Simulation summary

According to r²SCAN, oxygen vacancy occupied by one hydrogen atom in low-density amorphous InGaZnO4 (ρ = 4.75 g/cm³) (q = +1, d(H–Ga) = 1.67 Å, d(H–In) = 1.99 Å, d_min(H···O) = 2.66 Å) (remark: a learned potential made the glass; this method's wavenumbers just missed their lab check) has a highest harmonic wavenumber of H of 1587 cm-1 and a Bader charge of H of -0.48 e.